Calculated properties

K2ZnMnF6 in Fm-3m by HSE06 => theoretical minimum direct energy gap 4.61 eV
Tl3CdPu2S6 in C2/m by HSE06 => theoretical minimum direct energy gap 0.42 eV